First-principles data

| Compound | Case | Functional | Remark | Ea relative to separately adsorbed reactants [eV] |
|---|---|---|---|---|
| reaction Ir(hfac)(CO)2* + O* → Ir(CO)2* + CF3C(O)2CHC(CF3)O* on Ir(211) precovered with 5.5 O per nm² | 1.82 nm² cell, hfac: hexafluoroacetylacetonate | rev-vdW-DF2 | this method missed its lab check on clean surfaces' barriers; the layer rearranges into a higher form than its reference, and a lower one may exist; the barrier may be too high, as the path starts above the reactants' lowest state; the search may have missed a lower arrangement of the layer; the barrier may be too low, as DFT didn't follow the whole path; DFT didn't follow the whole path | 1.27 |